Computed values

* La2CuAu2 in C2/m, (001) surface: DFT-r2SCAN work function 2.85 eV
* LaCuAl3 in I4mm: DFT-r2SCAN volume 19.6 Å³ per atom